## C₂₈H₁₂F₄N₄O₂S₂ [P1̄, no. 2]
HSEsol results
calculated energy gap: 0.73 eV

## ZrNb₂Ti₃Ge₂Si [Amm2, no. 38], +2.4% biaxial strain in the (010) plane, other dimensions held
DFT-PBEsol results
calculated energy gap: 0.00 eV

## MgSiO₃ post-perovskite
SCAN+rVV10 results
calculated energy gap: 5.98 eV
expt.: MgSiO3 (enstatite, Pbca): band gap = 8.8 eV (300 K, normal-incidence specular reflectance)

## MnRuGe [P6₃/mmc, no. 194]
hybrid DFT (HSE06) results
calculated energy gap: 0.00 eV